r²SCAN+rVV10 with HSE06 band edges gives Ruddlesden-Popper Ba₂ZrS₄(001) grown on triclinic HfZrO₄(001) [baddeleyite (001)] a valence band offset ΔEv (positive if lower in HfZrO₄) of 1.73 eV and a conduction band offset ΔEc (positive if lower in HfZrO₄) of -2.28 eV.
r²SCAN+rVV10 with HSE06 band edges gives cubic LaAlO₃(110) grown on tetragonal ZnGeP₂(110) a valence band offset ΔEv (positive if lower in ZnGeP₂) of -3.40 eV and a conduction band offset ΔEc (positive if lower in ZnGeP₂) of -0.403 eV.
r²SCAN+rVV10 gives cubic GaAs(100) with a rock-salt LiH(100) overlayer an interface separation energy of 0.571 J/m^2, a shortest nearest-neighbour distance across the interface of 1.80 Å and a potential step due to the interface dipole of -1.42 eV.
r²SCAN+rVV10 with HSE06 band edges gives monoclinic Ag₂ZnSiO₄(010) grown on tetragonal SrO₂(001) a valence band offset ΔEv (positive if lower in SrO₂) of 0.227 eV and a conduction band offset ΔEc (positive if lower in SrO₂) of -2.30 eV.
r²SCAN+rVV10 predicts that a Zn(101̄0) contact to ML MoSSe (Se side down) has a shift of the vacuum level caused by the 2D overlayer of 0.831 eV.
r²SCAN+rVV10 with HSE06 band edges gives rock-salt LuN(100) with a cubic TiN(100) overlayer (remark: this method failed a lab check: a barrier's change between two metals on one substrate) a Schottky barrier to the conduction band of -0.0855 eV and a Schottky barrier to the valence band of 1.15 eV.
r²SCAN+rVV10 with HSE06 band edges gives β-BeO₂H₂(001) grown on tetragonal SnO₂(100), lattice match 2 a valence band offset ΔEv (positive if lower in SnO₂) of -0.546 eV and a conduction band offset ΔEc (positive if lower in SnO₂) of 4.20 eV.
r²SCAN+rVV10 gives monoclinic MoO₂(101̄) with a δ-Ni₂Si(001) overlayer an interface separation energy of 2.17 J/m^2, a shortest nearest-neighbour distance across the interface of 1.63 Å and a contact potential difference Φ(Ni₂Si) − Φ(MoO₂) of 0.201 eV.
a dielectric-dependent hybrid + SOC gives the KNb₀.₇₅Sb₀.₂₅O₃/LaGaO₃ heterojunction on KTaO₃(001) (remark: this method failed a lab check: barrier for electrons) a conduction band offset ΔEc (positive if lower in KNb₀.₇₅Sb₀.₂₅O₃) of 2.47 eV.
r²SCAN+rVV10 predicts that monoclinic InGa₃N₄(010) [wurtzite (11-20)] with a tetragonal Cu₂ZnGeSe₄(001) overlayer has an interface separation energy of 1.12 J/m^2, a shortest nearest-neighbour distance across the interface of 1.94 Å and a potential step due to the interface dipole of -0.457 eV.
r²SCAN+rVV10 predicts that Bi(0001) on Al2O3(100) (β-gallia structure) (remark: this method failed a lab check: a work of adhesion's change between two substrates) has a work of interfacial separation per unit area of 0.290 J/m^2 and an effective work of adhesion min(W_sep, 2γ_metal) of 0.286 J/m^2.
r²SCAN+rVV10 with HSE06 band edges gives cubic SrTe(100) grown on cubic Si(100), lattice match 2 a valence band offset ΔEv (positive if lower in Si) of -1.39 eV and a conduction band offset ΔEc (positive if lower in Si) of -0.308 eV.
r²SCAN+rVV10 with HSE06 band edges gives cubic GaP(110) grown on α-SrTa₂O₆(001), lattice match 2 a valence band offset ΔEv (positive if lower in SrTa₂O₆) of 2.99 eV and a conduction band offset ΔEc (positive if lower in SrTa₂O₆) of 0.395 eV.
r²SCAN+rVV10 with HSE06 band edges predicts that cubic GaSb(110) grown on cubic InAs(110) has a valence band offset ΔEv (positive if lower in InAs) of 0.578 eV and a conduction band offset ΔEc (positive if lower in InAs) of 0.902 eV. Experiment gives the interface of GaSb with InAs a valence band offset of 0.51 eV (GaSb's edge is the higher, 300 K, from measured broken-gap overlap plus InAs gap). Experiment gives the interface of InAs with GaSb a conduction band offset of 0.88 eV (GaSb's edge is the higher, 300 K).
r²SCAN+rVV10 with HSE06 band edges gives a bilayer with MoTe₂ on top of Mo₀.₅W₀.₅Se₂ a conduction band offset ΔEc (positive if lower in Mo₀.₅W₀.₅Se₂) of -0.0526 eV.
r²SCAN+rVV10 with HSE06 band edges predicts that P63mc ZnS(0001)A on P41212 TeO2(110) has a valence band offset ΔEv (positive if lower in TeO₂) of -0.395 eV and a conduction band offset ΔEc (positive if lower in TeO₂) of -1.08 eV.
HSE06 with r²SCAN's spin-orbit shift gives a bilayer with CaFI on top of HfSeS a calculated energy gap of HfSeS of 1.41 eV and a calculated energy gap of CaFI of 5.25 eV.
r²SCAN+rVV10 with HSE06 band edges predicts that I-42m Cu2CdSnTe4(001) on F-43m LuNiSb(100) has a valence band offset ΔEv (positive if lower in LuNiSb) of -0.490 eV and a conduction band offset ΔEc (positive if lower in LuNiSb) of -0.321 eV.
DFT (r2SCAN) predicts that orthorhombic SnNiSc in Pnma has a D_calc of 6.84 g/cc, a ΔE vs. competing phases of -2 meV atom⁻¹, a crystal binding energy relative to isolated atoms of 4.63 eV/atom and a density of states at the Fermi energy of 0.45 per eV per atom.
HSE06 with r²SCAN's spin-orbit shift gives PtTeS on ZrNBr a calculated energy gap of ZrNBr of 2.58 eV and a calculated energy gap of PtTeS of 1.23 eV.
r²SCAN+rVV10 gives orthorhombic Ca₃SiO(110) with a rhombohedral Sb(0001) overlayer (remark: this method failed a lab check: work of separation) an interface separation energy of 0.919 J/m^2.
DFT (r2SCAN) predicts that cubic Sc₃YO₆ in Ia3̄ has a calculated energy band gap of 4.2 eV.
r²SCAN+rVV10 predicts that trigonal HfTe₂(0001) with a fcc Al(110) overlayer has an interface separation energy of 0.509 J/m^2, a shortest nearest-neighbour distance across the interface of 2.81 Å and a contact potential difference Φ(Al) − Φ(HfTe₂) of -0.790 eV.
r²SCAN+rVV10 gives cubic GaSb(111)A with a fcc Au(111) overlayer a shortest nearest-neighbour distance across the interface of 2.67 Å and a potential step due to the interface dipole of 1.17 eV.
DFT (r2SCAN) gives an In gate on a-ZrO₂ (remark: a learned potential made the glass) a Φm of the separated electrode of 3.93 eV and an ideal work of separation with unrelaxed surfaces of 0.349 J/m^2.
r²SCAN+rVV10 predicts that fcc Cu(111) with an orthorhombic PdSi(011) overlayer has an interface separation energy of 2.86 J/m^2, a shortest nearest-neighbour distance across the interface of 2.20 Å and a contact potential difference Φ(PdSi) − Φ(Cu) of -0.0591 eV.
DFT (r2SCAN) gives a Cu₃V gate on a-ZrO₂ (remark: a learned potential made the glass; this method failed a lab check: effective work function on HfO₂) an effective work function of 4.03 eV.
r²SCAN+rVV10 predicts that trigonal Pr₂O₃(0001) with a cubic SrTe(100) overlayer has an interface separation energy of 0.759 J/m^2, a shortest nearest-neighbour distance across the interface of 2.49 Å and a potential step due to the interface dipole of 0.264 eV.
r²SCAN+rVV10 gives rhombohedral CaPtF₆(011̄2) with an orthorhombic Ru₄Si₃(010) overlayer (remark: this method failed a lab check: work of separation) an interface separation energy of 0.812 J/m^2.
r²SCAN+rVV10 with HSE06 band edges predicts that a ZrTe₂ contact to ML HfSe₂ (remark: this method failed a lab check: a barrier's change between two contacts, against spectra) has a Schottky barrier to the conduction band of 0.309 eV and a Schottky barrier to the valence band of 0.827 eV.
r²SCAN+rVV10 with HSE06 band edges gives tetragonal WO₃(001) with a fluorite-type NiSi₂(110) overlayer (remark: this method failed a lab check: a barrier's change between two metals on one substrate) a Schottky barrier to the conduction band of -0.831 eV and a Schottky barrier to the valence band of 2.50 eV.
HSE06 + SOC gives the InAs/AlAs₀.₃₁₂₅Sb₀.₆₈₇₅ heterojunction on GaSb(001) a conduction band offset ΔEc (positive if lower in InAs) of 1.20 eV, a valence band offset ΔEv (positive if lower in AlAs₀.₃₁₂₅Sb₀.₆₈₇₅) of -0.0959 eV, a calculated energy gap of InAs of 0.263 eV and a calculated energy gap of AlAs₀.₃₁₂₅Sb₀.₆₈₇₅ of 1.37 eV.